First-principles data

## In<sub>3</sub>PtBa (P4/nmm), (100) slab, 7.2 Å film
HSE12s results
theoretical electronic band gap: 0.00 eV